Simulation summary

Crystal	Symmetry	System	Functional	Remark	Magnetic moment per atom [μB per atom]
CdCu₂MgO₄	Pm	+1.2% shear strain between [010] and [100]	GGA-PBEsol	-	0.14
Ni₂O₄Se	P4₁22	-	r²SCAN	-	0.00
MnBi2Te4	R-3m	-3% biaxial strain in the (0001) plane	LDA	-	0.71
BaMnO2S	P4/mmm	on the lattice of BaTiO2S	RPBE	-	0.66
CoF₆Ti	Fm-3m	-1.5% biaxial strain in the (001) plane	HSE	not the ground state	0.38
MoPRu	P-62m	on the lattice of ZrMoP	optB88-vdW	-	0.10
vanadium dioxide (VO₂)	Fm-3m	-	GGA-PBE	-	0.33
MnO₆Sr₂Ti	P4/mmm	+4.5% shear strain between [110] and [001]	GGA-PBE	not the ground state	0.30